When TiBiO3 [Pm-3m] is calculated with DFT-PBEsol, the formation energy is -2.10 eV per atom.
When SrCu<sub>2</sub>O<sub>2</sub> [I4<sub>1</sub>/amd, no. 141] is calculated with DFT-HSE06, the formation energy is -1.47 eV per atom.
We ran PET-OMat-S (machine-learned potential) on FePt<sub>2</sub>Ag [P4/mmm, no. 123] and found that its formation energy is -0.15 eV per atom.
When LaNiO<sub>3</sub> [R-3c, no. 167] is calculated with DFT-PBEsol, the formation energy is -2.30 eV per atom.
We ran TM on TiZnGa<sub>2</sub> [P4/mmm, no. 123] and found that its formation energy is -0.48 eV per atom.
When Ni<sub>3</sub>Ir<sub>2</sub>PtCu<sub>9</sub> [Cm, no. 8] is calculated with PET-OMat-S (machine-learned potential), the formation energy is 0.03 eV per atom.
When EuPtAl<sub>2</sub> [Cmcm, no. 63] is calculated with DFT-HSE06, the formation energy is -0.93 eV per atom.
When NaGaSe<sub>2</sub> [Ibam, no. 72] is calculated with PET-OMat-S+D3(BJ) (machine-learned potential), the formation energy is -0.87 eV per atom.
We ran DFT-r2SCAN on Zn<sub>2</sub>Fe<sub>3</sub>Ge [R-3m, no. 166] (remark: doubtful: it includes the strain energy of another functional's geometry) and found that its formation energy is 0.15 eV per atom.
When In<sub>6</sub>PAs<sub>5</sub> [R3, no. 146] is calculated with PET-MAD-S 1.6 (machine-learned potential), the formation energy is -0.37 eV per atom.
We ran r²SCAN+D3(BJ) on Zr<sub>6</sub>P<sub>3</sub>Se<sub>4</sub>S<sub>2</sub> [C2/m, no. 12] and found that its formation energy is -1.63 eV per atom.
When Co1 O6 Pb2 W1 [C2/m] is calculated with MS2 (remark: doubtful: it includes the strain energy of another functional's geometry), the formation energy is -1.61 eV per atom.